{"formula": "amorphous SiO2 surface model (OH coverage = 4.1 nm⁻²)", "case": "band of the antisymmetric Mo-Cl stretch of Cl bonded to Mo (one mode per cell) at the reacting site after the step O-H* + (O)2MoCl3* → (O)3MoCl2* + HCl (earlier: MoCl5 binds at O-H and loses Cl as HCl, then the grafted group loses Cl as HCl to another O-H), supercell cross-section 1.5 nm²", "xc": "DFT (PBEsol)", "remark": "such values missed their lab check in r2SCAN+rVV10; one small patch, and a learned potential made the glass; the product may have lower forms; less sure, as it couples to atoms that were held", "band position (harmonic approximation) [1/cm]": 404}
{"formula": "monoclinic HfO2", "sg": "P21/c", "case": "N on O's site next to Nb on Hf's site, charge -1, spin 1/2, on the O site with 4 Hf at a mean 2.20 Å, about C1 symmetry, nucleus: Hf with 6 O at 2.06 to 2.25 Å and 1 N at 2.12 Å, 3.34 Å from the atom with the most spin, mean of 2 alike", "xc": "hybrid DFT (HSE06)", "site spin magnetisation (Voronoi-cell integration) [electrons]": 0.007, "s-orbital spin population in the atom's PAW sphere [electrons]": 0.001, "d-projected spin magnetization within the atom's PAW sphere [electrons]": 0.007}